Computed values

CO-covered Ir(111), 1.03 nm² cell
functional: r2SCAN+rVV10//rev-vdW-DF2
remark: at best metastable in rev-vdW-DF2; a forced packing, past saturation
average binding energy per adsorbate at 18.4 per nm², with negative meaning bound: -0.78 eV

amorphous mixed oxide of indium, gallium and zinc in the atomic proportions 1:3:2, In atom (bonded to 6 O at 2.08 to 2.25 Å), defect-free, quenched sample 7
functional: DFT-r2SCAN
remark: such values missed their lab check, which had only other elements; a learned potential made the glass
C_Q(¹¹⁵In): 190 MHz
electric field gradient asymmetry parameter: 0.62

neutral Be atom interacting with a neutral Rb atom in vacuum, lowest electronic state found, relative to the separate atoms
functional: scalar-relativistic ωB97M-V
remark: not checked against measurements
interaction energy ΔE$_{int}$ at 0.1 Å: 10255.5 eV
interaction energy ΔE$_{int}$ at 0.125 Å: 7096.6 eV
interaction energy ΔE$_{int}$ at 0.15 Å: 5129.2 eV
interaction energy ΔE$_{int}$ at 0.2 Å: 2952.3 eV
interaction energy ΔE$_{int}$ at 0.25 Å: 1888.2 eV
interaction energy ΔE$_{int}$ at 0.3 Å: 1304.0 eV

diamond cubic Si, pair made of a vacancy and substitutional Ge, charge +1, spin 1/2, about Cs symmetry, nucleus: Ge with 3 Si at 2.40 to 2.44 Å, part of the defect, 3.78 Å from the atom with the most spin
functional: DFT-HSE06
remark: sensitive to the k-mesh
local spin population from Voronoi analysis: 0.058 electrons
N$_{s}$↑ − N$_{s}$↓ in the atom's PAW sphere: 0.008 electrons
local p-channel spin population (PAW-sphere projection): 0.022 electrons
d-projected spin magnetization within the atom's PAW sphere: 0.001 electrons

β-Si3N4(0001) with 6.0 OH and 6.0 NH per nm², reaction O-[C3H9Si]* + MoCl5 → O-MoCl4* + [C3H9Si]Cl at a full inhibitor layer of (dimethylamino)trimethylsilane (bound by SiMe3(NMe2) + H* → SiC3H9* + C2H7N; 2.0 per nm²), less one molecule per cell,, 1.50 nm² cell, gas at 10 Pa
functional: transition-state theory on rev-vdW-DF2//r2SCAN+rVV10
remark: not checked against measurements; an unconfirmed saddle; the slab has a lower form; with estimated vibrations
log10 of the net rate per site in s⁻¹ at 250 °C, ignoring competing reactions: -18.5
log10 of the net rate per site in s⁻¹ at 400 °C, ignoring competing reactions: -14.5
log10 of the net rate per site in s⁻¹ at 550 °C, ignoring competing reactions: -11.9

clean ruthenium (0001) surface, reaction RuCp2 → C10H9Ru* + H* (by C-H scission; RuCp2 = bis(cyclopentadienyl)ruthenium) at a full inhibitor layer of ethanol (bound by EtOH → C2H5O* + ½ H2; 5.7 per nm²), less one molecule per cell,, 1.57 nm² cell
functional: rev-vdW-DF2//r2SCAN+rVV10
remark: not checked against measurements; the inhibitors move aside, over an unknown barrier
energy of the adsorbed products relative to the separated reactants: -0.03 eV

methylated a-SiO$_{2}$ slab modeling SiOCH, bearing 2.8 Si-CH$_{3}$ groups and 1.4 OH groups per nm², reaction O-H* + SiHCl3 → O-SiHCl2* + HCl, 1.45 nm² cell
functional: ωB97M-V//r2SCAN+rVV10
remark: not checked against measurements; one patch of a glass that a learned potential made; the slab may have a lower form
energy of the adsorbed products relative to the separated reactants: -0.74 eV
overall energy change of reaction from isolated reactants to isolated products: -0.50 eV
energy cost of desorbing the volatile by-product: 0.24 eV

SnO$_{2}$ etching by aqueous HF$_{2}$⁻ plus NH$_{4}$⁺ (cluster Sn(OH)$_{3}$-OSn(OH)$_{3}$, Sn-O bond broken), 3 further explicit waters, etchant at 1 mol/L, its parts already together, a path on which the metal first binds the new group
functional: ωB97M-V/SMD//B3LYP-D4
remark: this method missed its lab check; the change with temperature is unreliable; the metal has fewer neighbors than in many solids, so may react far more easily than its film; the metal may hold too few waters; ωB97M-V's barriers on metals are below measured ones; forms with a further bridge, which can be much lower, were left out
largest free energy barrier at 80 °C measured from the reactants or any preceding minimum: 54.7 kJ mol⁻¹
base-10 logarithm of the per-bond Eyring rate in s⁻¹ at 80 °C and a pre-associated etchant concentration of 1 mol L⁻¹: 4.8

cubic CoSi$_{2}$ (space group Fm-3m, cubic), off-center substitutional Hf at the Co site
functional: LAK + defect scattering theory
remark: not checked against measurements; may not be converged with the cell's size
residual resistivity increase per at.% of defects, dilute limit: 20.9 μΩ cm per at.%

the gas-phase reaction [Ba(OMe)2]2 → 2 Ba(OMe)2
functional: a collision-limit estimate on PBE0-D3(BJ)
remark: not checked against measurements
upper limit of log10 k∞ (k∞ in s⁻¹) at 200 °C: -0.5
upper limit of log10 k∞ (k∞ in s⁻¹) at 300 °C: 3.1
upper limit of log10 k∞ (k∞ in s⁻¹) at 400 °C: 5.7

HF adsorbed on the clean Ag(111) surface, coverage 0.87 per nm², intact
functional: r2SCAN+rVV10
d$_{min}$(F_ads···Ag_surf), nonbonded: 2.89 angstrom
largest Δr(F–H) upon adsorption: 0.013 angstrom

Ge–Ge oxidation by H$_{2}$O$_{2}$(aq) in the GeH(GeH$_{3}$)$_{2}$-GeH$_{3}$ cluster model of Ge, 3 further explicit waters, etchant at 1 mol/L, one-step oxidation
functional: ωB97M-V/C-PCM//B3LYP-D4
remark: this method missed its lab check; the change with temperature is unreliable; B3LYP-D4 and ωB97M-V disagree, so the saddle may be misplaced; probably too high, as this functional overestimates saddles with a long O-O bond; ωB97M-V's barriers for Ge and SiGe are far above those from measured etch rates
log10(k$_{Eyring}$/s⁻¹) per bond at 80 °C with 1 mol/L etchant: -15.2

atomic Cl adsorbed on clean Cu(110), coverage 0.93 per nm²
functional: r2SCAN+rVV10
Q$_{Bader}$(adsorbate), net: -0.57 e
adsorbate-induced work-function shift, Δφ: 0.31 eV
unsigned net spin moment of the adsorbate by Hirshfeld population analysis: 0.00 μB

gaseous TaCl4(OiPr)⁺, doublet, cation of: tetrachloro(isopropoxo)tantalum
functional: ωB97X-D3(BJ)
vibrational zero-point energy: 2.836 eV

Si$_{22}$C$_{22}$O$_{33}$H$_{66}$ model of organosilicate glass (SiCOH) with a methyl-to-silicon ratio of 1, one HCl molecule, at one cell's bottleneck, centred 1.44 Å from the nearest atom of the undisturbed glass, closest contact H to O 1.96 Å
functional: transition-state theory on r2SCAN+rVV10
remark: not checked against measurements; the glass is a bond-switching model; may hold only below about 10^5 Pa; a lower path may be missing; the top is approximate, as no saddle converged; uncertain by an order of magnitude or more; a real film may be far more permeable
cell-specific log10 permeability (mol/(m s Pa), dilute gas, T = 25 °C): -16.3

amorphous Ga-Zn oxide (Ga:Zn = 2:1), O atom (bonded to 3 Ga at 1.85 to 2.01 Å), defect-free, quenched sample 1
functional: LAK on r2SCAN geometries
remark: such values missed their lab check; a learned potential made the glass
¹⁷O quadrupolar coupling constant C_Q: 4.55 MHz

CH$_{3}$* on Mo(110) with C5H5 preadsorbed at 2.3 nm⁻², 1.75 nm² cell
functional: RPBE//rev-vdW-DF2
remark: the same calculation in rev-vdW-DF2 missed its lab check on clean surfaces
chemisorption or physisorption energy (negative if bound): -1.78 eV

rhombohedral perovskite LaAlO$_{3}$, La vacancy, in its lowest form at each charge
functional: DD-r2SCAN
remark: rough, as the host's stress is far from linear; not checked against measurements
minimum principal component of the elastic dipole tensor, charge state -3, Fermi level at the valence band maximum (positive for expansion): -1.8 eV
P$_{2}$ (principal elastic dipole components ordered P$_{1}$ ≤ P$_{2}$ ≤ P$_{3}$, positive = expansive), q = -3, E$_{F}$ = E$_{VBM}$: -1.8 eV
largest eigenvalue of the defect force-dipole tensor at charge -3, with the Fermi level at the valence band edge (positive when the defect expands the lattice): 3.9 eV

HfZrO4 (space group Pc), C on O's site next to N on O's site, polar orthorhombic phase, Hf and Zr in alternate (001) planes, charge +1, at a 4-fold site of O, C1 symmetry, local vibrational mode: the only one, mainly a stretch of N-C
functional: PBEsol at r2SCAN's lattice
remark: its lab check passed, but had no case like this
mode frequency (harmonic): 1372 cm^-1

SiCl$_{3}$CH$_{3}$* dissociation to CH$_{3}$* and SiCl$_{3}$* on the silicon-terminated (021) surface of C49-phase TiSi$_{2}$ (a < c < b setting)
functional: RPBE//rev-vdW-DF2
remark: not checked against measurements
ΔE of reaction with adsorbates at infinite separation: -0.14 eV

bare TiN(100), reaction Ru(chd)(CO)3 → C9H7O3Ru* + H* (by C-H scission, on the surface's metal atoms; Ru(chd)(CO)3 = tricarbonyl(1,3-cyclohexadiene)ruthenium) at a full inhibitor layer of acetylacetone (enol) (bound by Hacac → C5H7O2* + ½ H2; 3.4 per nm²), less one molecule per cell,, 1.78 nm² cell
functional: r2SCAN+rVV10
remark: not checked against measurements; from a constrained structure, not a true saddle; its electronic state is in doubt
activation barrier from the adsorbed state: 1.95 eV

a-HfO$_{2}$ slab with 6.7 surface OH per nm², MoCl5 adsorbed on a full inhibitor layer of aniline (bound by aniline + OH* → C6H6N* + H2O; 4.2 per nm²), 1.19 nm² cell
functional: transition-state theory on rev-vdW-DF2//r2SCAN+rVV10
remark: not checked against measurements; one patch of a glass that a learned potential made; the adsorbed precursor is ionized, so this holds only at about one per cell; with estimated vibrations
Arrhenius activation energy of molecular desorption at 400 °C: 0.61 eV
common logarithm of k$_{des}$ in s⁻¹ for the molecularly adsorbed species leaving intact at 250 °C: 10.6
common logarithm of k$_{des}$ in s⁻¹ for the molecularly adsorbed species leaving intact at 400 °C: 12.0
common logarithm of k$_{des}$ in s⁻¹ for the molecularly adsorbed species leaving intact at 550 °C: 12.8

wurtzite-type GaN with calcium substituted on 4.17% and titanium on 4.17% of the cation sites, stress-free, one quasi-random Ga44Ca2Ti2N48 cell, uniform polarization reversal through the layered hexagonal structure
functional: HSE06 on r2SCAN+rVV10 geometries
computed band gap (at the transition state): 2.7 eV

HF adsorbed on amorphous Ta2O5 with 4.7 OH per nm², coverage 0.79 per nm², intact
functional: ωB97M-V//r2SCAN+rVV10
remark: not checked against measurements; one small patch, and a learned potential made the glass; the surface is metastable, as it has a lower form
E$_{slab}$+ads − E$_{slab}$ − E$_{ads}$,free: -0.81 eV